Calculations on TiRh2In (Fm-3m) with PBEsol+D3(BJ)-ATM yield an electronic density of states near the Fermi level (within about 0.2 eV) of 0.901 states/eV per atom and an average Fermi velocity of 2.477 10⁵ m/s. With r2SCAN+D3(BJ), we obtain for Hf2TiSe4S2 (P-1) a volume per atom of 23.3 Å³/atom. Calculations on the Y-Cu-Al compound YCu2Al3 (P6/mmm) with PET-OMat-S (machine-learned potential) yield a volume per atom of 16.8 Å³/atom. With r2SCAN+D3(BJ)+SOC, we obtain for ordered In0.5Ga0.5As0.75Sb0.25 (P3m1) (uniaxial strain ∥ [1-100]: -0.8%) an E_strained − E_unstrained of 0.432 meV/atom and a tension-positive uniaxial stress of -0.653 GPa. With MACE-MPA-0+D3(BJ) (machine-learned potential), we obtain for TiZr2S3Se3 (P3m1) (remark: without LO-TO splitting) a highest phonon wavenumber at q = 0 (without LO–TO splitting) of 317 cm⁻¹. With AM05, we obtain for manganese tin telluride (Mn2SnTe4) (Cmmm) (remark: not the ground state) an electronic density of states near the Fermi level (within about 0.2 eV) of 0.384 states/eV per atom and a largest local magnetic moment (spin contribution) of 4.037 μ_B. With HSE06, we obtain for Tl2CdZnF6 (Fm-3m) (on the lattice of Cs2CdZnF6) a lowest optical phonon frequency at Γ (imaginary shown as negative) of 26.61 cm⁻¹. With HISS, we obtain for the Sc-Cu-Zn compound Sc2Cu2Zn (Immm) an electronic density of states near the Fermi level (within about 0.2 eV) of 0.491 states/eV per atom.